| Crystal | Symmetry | Theory | Atomic volume [Å³/atom] |
|---|---|---|---|
| CuVP2O8 | P21/m | PBE+U | 12.2 |